Simulation summary

Within vdW-DF2, a neutral hafnium-on-tin antisite in HfZrSn (Pnma) (supercell size: 24 atoms) is found to have an average DOS within approximately ±0.4 eV of the Fermi level of 0.859 states/eV per atom.

Tin replacing aluminum (site 1 of 3) in Pd13Al9 (P-3m1) (sublattice concentration 1/18) was studied in PBEsol (remark: doubtful), where its substitution energy equals 0.72 eV.

A neutral lanthanum interstitial in La2YNi (Pnma) (supercell size: 32 atoms) was studied in PBEsol, where its computed ε(lowest unoccupied) − ε(highest occupied) equals 0.000 eV.

Fe7InCN (F-43m) was studied in BEEF-vdW, where its V/N equals 11.6 Å3/atom.

Within PBEsol, the (10-10) surface of Mg2Si (P-62m) (18.2 Å film) is found to have a work function φ of 3.72 eV.

Within HSE06, phosphorus replacing sulfur (3-fold site) in Ag2Cr2SiS6 (C2/m) (sublattice concentration 1/18) (remark: not the ground state; doubtful: it includes the strain energy of another functional's geometry) is found to have a substitution energy of 2.44 eV.

Within BEEF-vdW, GdCoB2 (Cc) is found to have a maximum site-projected spin moment of 6.779 Bohr magnetons.

cementite-type Cr3C was studied in r2SCAN+rVV10, where its average DOS within approximately ±0.4 eV of the Fermi level equals 0.758 states/eV per atom.

ScTa2Ga4 (I4/mmm) was studied in PBEsol, where its V/N equals 17.0 Å3/atom.

Within OFR2, Sr8Mg (I4/mmm) is found to have an average DOS within approximately ±0.4 eV of the Fermi level of 1.279 states/eV per atom.

A neutral vacancy on the calcium sublattice in CaYRhPd (F-43m) (32-atom supercell, referenced to the pure elements) was studied in PET-OMat-S (machine-learned potential), where its formation enthalpy equals 2.55 eV.

AuAsTe4 (C2/m) was studied in PET-OMat-S (machine-learned potential), where its bulk modulus B equals 23 GPa.

Within optB88-vdW, a neutral vacancy on the polonium sublattice in HfPo (P63/mmc) (36-atom host supercell, Hf-rich regime) (remark: doubtful: it includes the strain energy of another functional's geometry) is found to have a formation enthalpy of -1.23 eV.

ZrFeP (Pnma) was studied in mBEEF, where its V/N equals 13.6 Å3/atom.

Within HSE06, a film, in (110) orientation, of MgScRhPd (t ≈ 11 Å, outermost Mg atoms replaced with Ag) is found to have a computed bandgap of 0.00 eV.

A neutral chromium-on-boron antisite in Cr3B2 (P4/mbm) (supercell size: 30 atoms) was studied in MVS, where its average DOS within approximately ±0.4 eV of the Fermi level equals 0.761 states/eV per atom.

Within r²SCAN, a neutral vanadium-on-iron antisite in Ta2VFe3 (R-3m) (supercell size: 24 atoms) (remark: doubtful) is found to have a mean radial shift ⟨Δr⟩ of the defect's first neighbours (negative if inward) of 0.012 Å and a largest host-atom relaxation distance of 0.037 Å.

A (001) slab of BaZnSn2 (Cmcm) (d_slab = 7.1 Å) was studied in HSE12s (remark: doubtful: it includes the strain energy of another functional's geometry), where its surface energy σ equals 0.61 J m⁻².

The (010) surface of TiAlNb2C4 (C2/m) (4.6 Å film) was studied in PBEsol, where its surface energy σ equals 3.51 J m⁻².

Tin replacing gallium (site 1 of 2) in AgAuGa2Se4 (I-4) (sublattice concentration 1/10) was studied in vdW-DF-cx (remark: doubtful: it includes the strain energy of another functional's geometry), where its substitution energy equals 1.15 eV.

A (100) slab of Ni5Al3 (Pbam) (d_slab = 7.4 Å) was studied in r2SCAN+rVV10, where its work function φ equals 4.50 eV.

Cu6As2PS7 (Pm) (dopants far apart) was studied in HSE06 (remark: doubtful: it includes the strain energy of another functional's geometry), where its pair interaction energy (negative = attractive) equals -0.263 eV.

A freestanding sheet of NbSe2Br2 (C2/m) (2-layer-thick film) was studied in r2SCAN+D3(BJ)-ATM, where its average electron effective mass equals 1.24 m_e.

Within rev-vdW-DF2, Hf5TiN6 (P2/m) is found to have an average DOS within approximately ±0.4 eV of the Fermi level of 0.332 states/eV per atom.

A (11-20) slab of LiGeBiTe3 (P3m1) (d_slab = 8.5 Å) was studied in HSE06, where its computed Eg^dir equals 1.566 eV.

A (010) slab of Rb2LiAs (Cmcm) (d_slab = 16.4 Å) was studied in HSE06, where its CBM depth below vacuum equals 2.11 eV.

Within HISS, ordered Ba0.5Sr0.5TlI3 (R3) is found to have a computed widest DOS gap near the Fermi level EF of 4.531 eV and a computed ε(lowest unoccupied) − ε(highest occupied) of 4.531 eV.

Within r²SCAN, a neutral bromine interstitial in Rb4AuBr3 (Cmmm) (supercell size: 32 atoms) is found to have a M_tot per cell of 1 Bohr magnetons and a maximum site-projected spin moment of 0.182 Bohr magnetons.

A (010) slab of Tl2HgSe2 (Pbam) (d_slab = 22.8 Å) was studied in HISS, where its computed bandgap equals 1.30 eV.

Within PBEsol, a (100) slab of MgYSn2 (I4/mmm) (d_slab = 9.0 Å) is found to have a work function φ of 3.45 eV.

Within PBEsol, a neutral fluorine interstitial in MgV2O2F6 (C2) (33-atom supercell, referenced to the pure elements) is found to have a formation enthalpy of -2.83 eV.

MoVTe4 (P-3m1) was studied in optPBE-vdW, where its maximum site-projected spin moment equals 1.030 Bohr magnetons.